Calculated properties

| Crystal | System | Method | Remark | Result |
|---|---|---|---|---|
| Co(CO)<sub>3</sub>(NO) adsorbate on Si-terminated CoSi<sub>2</sub>(111) bearing 5.4 Co atoms nm⁻² | cell cross-section 1.12 nm^2 | rev-vdW-DF2 | an adsorbed state may be short-lived; it may split as it lands | maximum C-O bond length within the adsorbate 1.17 Å; intramolecular Co–N bond length of the adsorbed species 1.90 Å; intramolecular N–O bond length of the adsorbed species 1.27 Å |
| Ru(CH<sub>2</sub>CHCHCH<sub>2</sub>)(CO)<sub>3</sub> adsorbed on Ru(0001) already carrying 1.9 CH<sub>2</sub>CHCHCH<sub>2</sub> adsorbates per square nanometre | cell cross-section 1.59 nm^2 | rev-vdW-DF2 | a ligand is bound by another atom than usual | maximum C-O bond length within the adsorbate 1.26 Å; intramolecular Ru–O bond length of the adsorbed species 2.23 Å |